Calculated properties

cubic SrF2 (Fm-3m)
functional: hybrid DFT (HSE06)
calculated E_gap: 8.8 eV

β-cristobalite silica (I-42d), external pressure of 7.5 GPa
functional: GW (G₀W₀@PBE)
calculated E_gap: 9.3 eV
experimental value: SiO2 (quartz, P3121) at ambient pressure: band gap 9.0 eV (approximate)